Calculated properties

tetragonal V2Ga5 (space group P4/mbm, no. 127)
functional: DFT-r2SCAN
density: 6.92 g/cm³
energy above competing phases: -85 meV/atom
cohesive energy: 3.67 eV/atom
states at Fermi level: 0.19 per eV per atom

SrPd3Bi2 (space group C2/m)
functional: r2SCAN+rVV10
density: 10.19 g/cm³
energy above competing phases: 3 meV/atom
cohesive energy: 3.93 eV/atom
states at Fermi level: 0.44 per eV per atom